When the Pd atom at the [1-100]-axis symmetric tilt grain boundary on the (11-21) plane of hcp Ru (solute swapped for a Ru atom 3.2 Å from the plane of the boundary, one per 0.84 nm² of boundary area) is calculated with r²SCAN (remark: this method missed its lab check), the segregation energy relative to a substitutional site in bulk Ru (negative = favorable segregation) is -0.03 eV.
We ran RPBE+D4 on Sn at the coincidence interface of Ru(0001) with two sheets of graphene (one solute atom per 0.82 nm², matched at 13:16 surface cells, rotated by 13.9°, graphene strained by -1% and -1%) (remark: not checked against measurements; an idealized interface, with no sites tried inside the graphene; its dispersion energy is unsure; its electronic state is unsure) and found that its segregation energy at the most stable site, relative to a substitutional site in bulk Ru (negative = favorable segregation) is -1.77 eV.
When Ag at the coincidence interface of Ru(0001) with O-terminated α-quartz SiO2(0001) (most stable interstitial site, one solute atom per 0.82 nm², matched at 13:4 surface cells, rotated by 13.9°, SiO2 strained by -0.9% and -0.9%) is calculated with r²SCAN (remark: not checked against measurements; an idealized interface, with no sites tried inside the SiO2), the segregation energy relative to a substitutional site in bulk Ru (negative = favorable segregation) is -1.29 eV.
When interfacial Zn at coincident Ru(0001)/TaN(0001) (WC type, N-terminated) (interfacial solute density of one atom per 1.01 nm², 16:13 surface cells in coincidence at 13.9°, TaN side strained by 2.2% and 2.2%) is calculated with RPBE (remark: not checked against measurements; an idealized interface, with no sites tried inside the TaN), the segregation energy at the most stable site, relative to a substitutional site in bulk Ru (negative = favorable segregation) is -0.94 eV.